First-principles data

Compound	System	Theory	Remark	Isotropic ⁶⁹Ga hyperfine coupling [MHz]	Principal ⁶⁹Ga hyperfine value (smallest in size) [MHz]	Principal ⁶⁹Ga hyperfine value (middle in size) [MHz]	Principal ⁶⁹Ga hyperfine value (largest in size) [MHz]
amorphous InGaZnO4 of low density (5.24 g/cm³)	Ga atom (neighbours O at 1.82, 1.84, 1.87 and 1.88 Å; nearest metal Ga at 3.08 Å; 4.75 Å from the defect) at an O vacancy (charge +1; the missing O was bonded to 1 Ga and 2 Zn; nearest metals Ga at 1.9 Å, Zn at 2.3 Å, Zn at 2.3 Å, Zn at 3.1 Å and In at 3.7 Å)	HSE06 on r2SCAN geometries	not checked against measurements; a learned potential made the glass; this method's Ga and In couplings were 30 to 70% too small in two measured radicals; the isotropic part lacks core polarization; this form is never the stable one in HSE06	109	104	105	118
amorphous Ga-Zn mixed oxide with a molar Ga-to-Zn ratio of 5:1	Ga atom (neighbours O at 1.89, 1.89 and 1.91 Å; H at 1.84 Å; nearest metal Ga at 2.63 Å; 1.7 Å from the defect) at an O vacancy holding one H (charge 0; as H on metal; the missing O was bonded to 3 Ga; nearest metals Ga at 1.7 Å, Ga at 1.9 Å, Ga at 2.1 Å, Ga at 3.4 Å and Ga at 3.5 Å)	r2SCAN	not checked against measurements; a learned potential made the glass; it may ionize in a larger cell; this method's Ga and In couplings were 30 to 70% too small in two measured radicals; the isotropic part lacks core polarization; this form is never the stable one in HSE06	838	805	809	901
amorphous Ga2O3	Ga atom (neighbours O at 1.93, 1.98, 2.02 and 2.03 Å; nearest metal Ga at 2.72 Å; 1.66 Å from the defect) with the most spin in its sphere at an O vacancy (charge +1; the missing O was bonded to 3 Ga; nearest metals Ga at 1.7 Å, Ga at 1.7 Å, Ga at 2.5 Å, Ga at 3.1 Å and Ga at 3.1 Å)	HSE06 on r2SCAN geometries	not checked against measurements; a learned potential made the glass; this method's Ga and In couplings were 30 to 70% too small in two measured radicals; the isotropic part lacks core polarization; this form is never the stable one in HSE06	2157	2101	2103	2268
amorphous In-Ga mixed oxide with a molar In-to-Ga ratio of 1:5	Ga atom (neighbours O at 1.88, 1.89, 1.90, 1.95 and 2.01 Å; nearest metal Ga at 2.83 Å; 4.64 Å from the defect) at interstitial H (charge 0; as a hydroxyl; nearest metals Ga at 2.1 Å, Ga at 2.4 Å, In at 2.7 Å, Ga at 2.7 Å and Ga at 3.3 Å)	r2SCAN	not checked against measurements; a learned potential made the glass; this method's Ga and In couplings were 30 to 70% too small in two measured radicals; the isotropic part lacks core polarization; this form is never the stable one in HSE06	107	103	103	113